DFT results

r²SCAN run on CoMn₃P₄ in Pm finished: modulus of rigidity = 119 GPa, E-modulus = 270 GPa
r²SCAN run on ScZr2N3 in P-3m1, no spin finished: density ρ = 6.30 g/cm^3, cohesive energy (E_coh) = 7.00 eV per atom, density of states at the Fermi level = 0.258 per eV per atom
r2SCAN+rVV10 run on SrV2O5 in Pmmn, (021) surface (remark: about 1.3 eV less on a face of like energy) finished: electron affinity at the semilocal level = 4.07 eV, semilocal ionisation potential IP = E_vac − EV = 5.17 eV
the study of doping limits (r2SCAN+rVV10, against HSE06's band edges) run on stibnite-type BiSbSe₃ finished: p-type doping limit above the VBM = 0.00 eV, n-type dopability limit below the conduction-band minimum (CBM) = 0.20 eV